Calculated properties

[rev-vdW-DF2] reaction Si2H6* → SiH3SiH2* + H* on Si-terminated MnP-type RhSi(011) (axes b < a < c) precovered with 4.4 CH2CHCH2 per nm², 1.58 nm² cell (remark: this method missed its lab check on clean surfaces' barriers; an adsorbed state may be short-lived; the barrier may be too high, as the path starts above the reactants' lowest state; the layer rearranges into a higher form than its reference, and a lower one may exist; the saddle is mainly another motion than the bond's breaking): forward activation barrier from the adsorbed reactant = 1.11 eV
[optB88-vdW//rev-vdW-DF2] CHCCCHCCO adsorbed on Ir(100) (remark: the same calculation in rev-vdW-DF2 missed its lab check): energy of formation from CH₄(g), H₂O(g) and H₂(g) = 6.47 eV
[transition-state theory on RPBE//r²SCAN+rVV10] fluorine-passivated Si(100)-2×1 surface with one fluorine atom on each dimer atom, etch step (*Si)SnF3 → *SiF + SnF2(g) (SnF2 leaving; once the site has reacted with 2 F2; Sn in place of the reacting Si atom), 1.18 nm² cell (remark: r2SCAN+rVV10 missed its lab check on barriers): lg(k/s⁻¹) for surmounting the energy barrier at 25 °C = 7.9, lg(k/s⁻¹) for surmounting the energy barrier at 250 °C = 10.0, lg(k/s⁻¹) for surmounting the energy barrier at 600 °C = 11.1
[ωB97M-V/C-PCM//B3LYP-D4] Ge-H bond oxidation by H₂SO₅ in water (SiGe cluster model GeH₂(SiH₃)-H), 3 further explicit waters, etchant at 1 mol/L, its parts already together, one-step oxidation (remark: this method missed its lab check; probably too high, as this functional overestimates saddles with a long O-O bond): GTS − G_reactants (separated reactants) for forming Ge-O and H-O, breaking Ge-H and O-O and transferring H, at 25 °C = 148.6 kJ mol⁻¹